crystal & symmetry & system & method & remark & result \\
\hline
Ge & Fd-3m & coherent twin boundary on (111), with 10×10²⁰ free holes per cm³ & HSE06 on r²SCAN geometries & not checked against measurements; the cell has little or no gap & fault energy per unit area 28.7 mJ/m² \\
cubic BAs (boron arsenide) & F$\bar{4}$3m, #216 & antiphase boundary on (110), with an in-plane translation away from the ideal structure & LDA on r²SCAN geometries & not checked against measurements & fault energy per unit area 301 mJ/m² \\
SiC & P63mc & prismatic stacking fault on (11-20), with a shift of 1/2[1-101] & PBEsol on r²SCAN geometries & not checked against measurements & fault energy per unit area 1358 mJ/m² \\
cubic GaP (gallium(III) phosphide) & F$\bar{4}$3m, #216 & coherent twin boundary on (111), rotational twin, n-type, carrier concentration 2×10^20 cm^-3 & PBEsol on r²SCAN geometries & not checked against measurements & fault energy per unit area 15.1 mJ/m² \\
cubic AlAs (aluminum arsenide) & F$\bar{4}$3m, #216 & coherent twin boundary on (111), twin of rotation type, equibiaxial in-plane tensile strain of 2% & DFT (r2SCAN) & not checked against measurements & fault energy per unit area 17.2 mJ/m² \\
(111) intrinsic SF in a zincblende InP$_{0.75}$As$_{0.25}$ mixed crystal with randomly distributed alloy atoms & - & neglecting segregation & DFT (r2SCAN) & this method missed its lab check & stacking fault energy 21.3 mJ/m² \\
cubic InAs (indium(III) arsenide) & F$\bar{4}$3m, #216 & coherent twin boundary on (111), rotational twin, 3% out-of-plane tensile strain, constant-stress energetics (work against the stress included) & PBEsol on r²SCAN geometries & not checked against measurements & fault energy per unit area 13.6 mJ/m² \\
cubic GaSb (gallium antimonide) & F$\bar{4}$3m, #216 & coherent twin boundary on (111), rotational twin, 3% compressive strain normal to the plane, including the work against the corresponding constant stress & PBEsol on r²SCAN geometries & not checked against measurements & fault energy per unit area 27.0 mJ/m² \\
ZnS & F-43m & coherent twin boundary on (111), a rotation twin, with 2×10²⁰ free holes per cm³ & HSE06 on r²SCAN geometries & not checked against measurements; the cell has little or no gap & fault energy per unit area 2.4 mJ/m² \\
Rh & Fm-3m & coherent twin boundary on (111), under 3% compressive strain along the plane's normal, counting the work against that constant stress & RPBE on r²SCAN geometries & not checked against measurements & fault energy per unit area 86.2 mJ/m² \\
cubic BN (boron nitride) & F$\bar{4}$3m, #216 & intrinsic stacking fault on (111), electron concentration 10×10²⁰ cm⁻³ & LDA on r²SCAN geometries & not checked against measurements & fault energy per unit area 253 mJ/m² \\
cubic Al (aluminum) & Fm$\bar{3}$m, #225 & intrinsic stacking fault on (111), ε$_{⊥}$ = +3% (tension positive), energies as enthalpies at the resulting constant normal stress & DFT (r2SCAN) & not checked against measurements & fault energy per unit area 136 mJ/m² \\
cubic TaIr$_{3}$ & Pm$\bar{3}$m, #221 & antiphase boundary on (001), one half-crystal displaced by 1/2[110] relative to the other & LDA on r²SCAN geometries & the same calculation in r2SCAN missed its lab check & fault energy per unit area 659 mJ/m² \\
cubic GaN (gallium(III) nitride) & F$\bar{4}$3m, #216 & coherent twin boundary on (111), twinned by rotation, polarity preserved & PBEsol on r²SCAN geometries & not checked against measurements & fault energy per unit area -23.9 mJ/m² \\
cubic PtCu$_{3}$ & Pm$\bar{3}$m, #221 & complex stacking fault on (111), one half-crystal displaced by 1/6[11$\bar{2}$] relative to the other & DFT (r2SCAN) & this method missed its lab check & fault energy per unit area 137 mJ/m² \\
cubic CdTe (cadmium telluride) & F$\bar{4}$3m, #216 & antiphase boundary on (110), offset in-plane from the ideal structure, fixed normal stress giving 3% compressive strain along the normal, incl. work against it & PBEsol on r²SCAN geometries & not checked against measurements & fault energy per unit area 909 mJ/m² \\
TiAl & P4/mmm & antiphase boundary on (100), with a shift of 1/2[011] & DFT (r2SCAN) & this method missed its lab check; a lower, probably false magnetic state was set aside & fault energy per unit area 376 mJ/m² \\
cubic ZnTe (zinc telluride) & F$\bar{4}$3m, #216 & intrinsic stacking fault on (111), at a hole carrier density n$_{h}$ of 10×10^20 cm^-3 & LDA on r²SCAN geometries & not checked against measurements & fault energy per unit area 24.6 mJ/m² \\
basal I2 SF, (0001) plane, in a random A3-type Ru$_{0.75}$Re$_{0.25}$ alloy & - & neglecting segregation & PBEsol on r²SCAN geometries & the same calculation in r2SCAN missed its lab check & stacking fault energy 630 mJ/m² \\
InP & F-43m & intrinsic stacking fault on (111), under 3% compressive strain along the plane's normal, counting the work against that constant stress & LDA on r²SCAN geometries & not checked against measurements & fault energy per unit area 31.3 mJ/m² \\
hexagonal Y (yttrium) & P6$_{3}$/mmc, #194 & extrinsic stacking fault on (0001) & LDA on r²SCAN geometries & not checked against measurements & fault energy per unit area 47.5 mJ/m² \\
Be & P63/mmc & extrinsic stacking fault on (0001) & RPBE on r²SCAN geometries & not checked against measurements & fault energy per unit area 797 mJ/m² \\
I2 stacking fault on (0001) in a random wurtzite Ga0.833In0.167N alloy & - & neglecting segregation & PBEsol on r²SCAN geometries & the same calculation in r2SCAN missed its lab check & stacking fault energy 51.1 mJ/m² \\
cubic Nb (niobium metal) & Im$\bar{3}$m, #229 & coherent twin boundary on (112), laterally displaced from the ideal geometry, in-plane biaxial strain ε = −2% & LDA on r²SCAN geometries & not checked against measurements & fault energy per unit area 298 mJ/m² \\